{"formula": "SiH2I adsorbed on Si-terminated NiSi2(111) precovered with 5.2 CH2CHCH2 per nm²", "case": "1.15 nm² cell", "xc": "rev-vdW-DF2", "remark": "the surface itself rearranges; the layer has a lower arrangement that the search missed; the search may have missed a lower arrangement of the layer", "total net Bader charge summed over the adsorbate atoms [e]": -0.13, "adsorption-induced work function change [eV]": 0.37, "wavenumber of the stiffest harmonic adsorbate mode [cm-1]": 2247}